- zinc-blende GaAs [F-43m], B on Ga's site next to O on As's site, charge -1, Cs symmetry, local vibrational mode: the 3rd highest of 4: r2SCAN Δω<sub>harm</sub> (¹¹B→¹⁰B at defect B) 10.9 cm⁻¹, ν<sub>harm</sub>(¹⁸O) − ν<sub>harm</sub>(¹⁶O) for isotopic substitution of the defect O -11.3 cm⁻¹
- wurtzite AlN, C<sub>N</sub>–Be<sub>Al</sub> pair, charge +4, C1 symmetry, local vibrational mode: the highest of 3, mainly a stretch of N-C: r2SCAN change in harmonic wavenumber when the defect's carbon-12 atom is replaced by carbon-13 -24.5 cm⁻¹, harmonic ¹⁴N → ¹⁵N isotope shift for an N atom 1.37 Å from the defect C atom -13.2 cm⁻¹
- bixbyite In<sub>2</sub>O<sub>3</sub>, Li<sub>In</sub> center, charge 0, C2 symmetry, local vibrational mode: the highest of 3, mainly a stretch of O-O: r2SCAN (remark: its lab check passed, but had no case like this) ν<sub>harm</sub>(¹⁸O) − ν<sub>harm</sub>(¹⁶O) for isotopic substitution of the defect O -22.7 cm⁻¹, Δω<sub>harm</sub> (¹⁶O → ¹⁸O, one O at 1.51 Å from the defect O) -22.7 cm⁻¹
- cubic Y<sub>2</sub>O<sub>3</sub>, V<sub>Y</sub>–N<sub>O</sub> pair, charge +1, C1 symmetry, local vibrational mode: the 3rd highest of 3 found about its light atoms: r2SCAN (remark: its lab check passed, but had no case like this; the defect has a further local mode, which wasn't calculated; may lie within the host's longitudinal optical band) harmonic ¹⁴N → ¹⁵N isotope shift for the defect N atom -2.5 cm⁻¹